Simulation summary

| Crystal | Space group | System | Functional | Remark | Result |
|---|---|---|---|---|---|
| ordered Hf0.5Zr0.5NbS4 | C2/m | - | r²SCAN+rVV10 | - | density of states within about 0.4 eV of the Fermi level 0.351 states/eV per atom |
| (10-10)-oriented V2W surface | P-3m1 | 11.0 Å thick | PBEsol | - | surface energy 3.2 J/m2 |
| FePO4 | C2 | Si substituting for P, 1 in 4 | r²SCAN | doubtful | net spin moment of the cell 0.005 μB; largest spin moment on one atom 4.036 μB |
| LiYbO2 (lithium ytterbium oxide) | - | film, in (001) orientation,, thickness ~7 Å, Y replacing the outermost Yb atoms | HSE06 | 4f levels left out | ionization potential 5.6 eV |
| Cu2Te2O5Cl2 | P-4 | Br_Cl, 1/8 substitution | r²SCAN+D4 | not the ground state | net spin moment of the cell 8 μB; largest spin moment on one atom 0.659 μB |
| K2NaIrBr6 | C2/m | - | HSE06 | - | theoretical band gap 3.2 eV |
| SmPtSi | I41md | - | HSE12s | - | density of states within about 0.2 eV of the Fermi level 0.536 states/eV per atom; spin polarisation near the Fermi level 11.42 %; largest spin moment on one atom 5.109 μB |
| In6P2As3Sb | P2/m | neutral V_P, 24 atoms per supercell | HSE06 | - | density of states within about 0.4 eV of the Fermi level 0.276 states/eV per atom |
| FrRb3Te2 | P-4m2 | neutral V_Rb (site 3 of 3), 24 atoms per supercell | LDA | doubtful: the moment doesn't fit the electron count, so bands are partly filled on this k-mesh | theoretical widest gap near the Fermi level 1.415 eV; theoretical gap between filled and empty levels 0.000 eV |
| ordered LaCuGe0.5Sn0.5 | P-6m2 | neutral Sn_Ge, 24 atoms per supercell | HSE06 | - | density of states within about 0.4 eV of the Fermi level 0.280 states/eV per atom |
| MgFeCo3O8 | R-3m | neutral V_O (3-fold site), 26 atoms per supercell | PBEsol | - | density of states within about 0.4 eV of the Fermi level 0.717 states/eV per atom; spin polarisation near the Fermi level -40.27 %; net spin moment of the cell 4.219 μB; largest spin moment on one atom 1.507 μB |
| LaSc3Al8 | Cm | neutral V_Al (site 4 of 4), 36 atoms per supercell | HSE06 | - | density of states within about 0.4 eV of the Fermi level 0.485 states/eV per atom |
| (1 0 0)-oriented Cs2HgSnTe4 surface | I-42m | 4.5 Å thick | r²SCAN | - | theoretical smallest direct gap 1.770 eV |
| Nb2Te3 | P21/m | - | PET-OMat-S (machine-learned potential) | doubtful: it relaxed to a cell whose proportions differ from the given one's by over 8% | volume 27 Å³/atom |
| β-mercury sulfide | - | Mn_Hg, 1/16 substitution | r²SCAN | - | net spin moment of the cell 4.926 μB; largest spin moment on one atom 4.324 μB |
| Pd5CuIn2 | Pbam | neutral N_i, 32-atom host supercell, chemical potentials taken from the elemental phases | r²SCAN+SOC | doubtful: it includes the strain energy of another functional's geometry | formation energy 2.3 eV |
| VMo2NbO8 | Cmmm | - | r²SCAN | not the ground state | density of states within about 0.4 eV of the Fermi level 0.316 states/eV per atom; spin polarisation near the Fermi level 14.24 %; largest spin moment on one atom 1.410 μB |
| hcp Ru | P63/mmc | (10-11) surface, 4.1 Å film | r²SCAN | - | mean distance to the nearest neighbour 2.486 Å; distance between the film's outermost nuclei 2.150 Å; shortest distance between two atoms 2.418 Å |
| La2Ir3CuAl4 | C222 | - | PBEsol | - | lattice constant a 5.938 Å; lattice constant b 5.944 Å; lattice constant c 10.46 Å |
| (10-10)-oriented Zr3PtCu2Al3 surface | P-62m | 17.0 Å thick | PBEsol | - | work function 3.4 eV |
| Nb4VN5 | P-6m2 | neutral H interstitial, 40-atom cell | PBEsol | - | density of states within about 0.4 eV of the Fermi level 0.169 states/eV per atom |
| Li2MgZrSe3S | Pm | - | PET-MAD-S 1.6 (machine-learned potential) | - | transverse speed of sound in a polycrystal 2.723 km/s; elastic Debye temperature 331.6 K |
| rhombohedral neodymium oxyfluoride | R-3m | - | HSEsol | - | magnetic moment 1.0 μB/atom |
| PdSeO3 (palladium selenite) | - | neutral V_Se in a sheet, 40 atoms per supercell | MS-PBEl | - | net spin moment of the cell 2 μB; largest spin moment on one atom 0.472 μB |
| (0 0 1)-oriented Ni8InSn2 surface | Immm | 5.5 Å thick | HSE06 | - | theoretical band gap 0.0 eV |
| Cu3AgGa4O8 | R-3m | - | PBE0+SOC | - | theoretical band gap 3.0 eV |
| Ni3ZnO7 | R-3 | - | HSE06 | - | lattice constant a 7.345 Å; lattice constant c 14.31 Å; density 5.266 g/cm³; mean distance to the nearest neighbour 1.841 Å; mean distance from Zn to its 4 nearest neighbours 1.960 Å |
| (0 0 1)-oriented ZrCoSi surface | Pnma | 7.0 Å thick | PBEsol | - | density of states within about 0.2 eV of the Fermi level 0.988 states/eV per atom |
| (1 0 0)-oriented Ru4Ir4Co surface | I4/mmm | 8.0 Å thick | HSE06 | - | theoretical band gap 0.0 eV |
| CsAgCl3 | I4/mmm | neutral Cl vacancy (5-fold site), 40-atom cell | r²SCAN+SOC | - | density of states within about 0.4 eV of the Fermi level 0.238 states/eV per atom |
| kesterite copper zinc germanium sulfide | - | In_Cu (site 1 of 2), 1/8 substitution | r²SCAN | - | lattice constant a 5.398 Å; lattice constant c 10.66 Å; mean distance from the doped site to its 4 nearest neighbours 2.478 Å; change in volume per atom 4.814 % |
| (0 1 0)-oriented Sr4Cu2Al3 surface | C2/m | 4.0 Å thick | optPBE-vdW | - | work function 2.7 eV |